Formula	Case	Theory	Remark	Lowest segregation energy, referenced to a substitutional site in bulk Ag (negative values favour segregation) [eV]
Te at the Σ9 (221)[1-10] symmetric tilt grain boundary in fcc Ag	one solute atom per 0.76 nm²	RPBE	the same calculation in r2SCAN missed its lab check	-0.27